Formula	System	Theory	Remark	C_Q (e²qQ/h) of ¹⁷O [MHz]	Electric-field-gradient (EFG) asymmetry η
low-density non-crystalline InGaZnO₄ (mass density 5.53 g/cm³)	O atom (bonded to 2 In and 2 Ga; 3.10 Å from the defect) at an O vacancy holding one H (charge +1; as H on metal; the missing O was bonded to 2 In and 1 Ga; nearest metals In at 2.0 Å, In at 2.2 Å, Ga at 2.9 Å, Ga at 3.1 Å and Zn at 3.2 Å)	DFT-r2SCAN	such values missed their lab check; a learned potential made the glass	3.07	0.51